DFT results

formula	space group	method	G [GPa]	tensile modulus [GPa]
alpha-AgGaO2	No. 166	r²SCAN	49	133
ThMn2Ge2	No. 139	r²SCAN	64	158